{"formula": "inverse perovskite Ba3PbO", "sg": "Pm-3m, cubic", "xc": "DFT-PBEsol", "ΔE_f [eV per atom]": -1.4}
{"formula": "orthorhombic ZrTiTa2Si2", "sg": "Amm2, orthorhombic", "xc": "DFT-PBEsol", "remark": "doubtful: it includes the strain energy of another functional's geometry", "ΔE_f [eV per atom]": -0.3}